Calculated properties

1. dehydrated a-SiO₂ surface carrying free OH groups (1.4 per nm²) alongside strained, exposed Si atoms, C atom (in C3H7O; bonded to H, O and 2 C) of reacted iPrOH (split into C3H7O (on Si) and H (on O)), 0.69 nm⁻² coverage: HSE06 ΔSCF on r²SCAN+rVV10 geometries (remark: not checked against measurements; one small patch, and a learned potential made the glass; the surface is metastable, as it has a lower form; other products may be lower) core-level C 1s binding-energy shift (relative to C bonded to H, O and 2 C in gaseous iPrOH) 0.33 eV
2. (0001)-oriented α-Al₂O₃ with its surface hydroxylated to 15.3 bridging OH per nm², C atom (in C8H8O2Ru; bonded to O and Ru; one of 2 alike) of the adsorbed product of the step Ru(chd)(CO)3 → Ru(chd)(CO)2* + CO (chd = 1,3-cyclohexadiene), 0.73 nm⁻² coverage: r²SCAN ΔSCF on r²SCAN+rVV10 geometries (remark: not checked against measurements; the product may have lower forms) core-level C 1s binding-energy shift (relative to C bonded to O and Ru in gaseous Ru(chd)(CO)3) -1.95 eV, initial-state part of the C 1s shift (relative to C bonded to O and Ru in gaseous Ru(chd)(CO)3) -1.09 eV, final-state (screening) part of the C 1s shift (relative to C bonded to O and Ru in gaseous Ru(chd)(CO)3) -0.86 eV